{"compound": "an O vacancy in amorphous In-Ga-Zn oxide (In:Ga:Zn = 1:1:4)", "system": "mean over sites", "method": "HISS", "remark": "a learned potential made the glass; not checked against measurements", "lowest single-hop vacancy migration barrier, charge +2 [eV]": 0.71}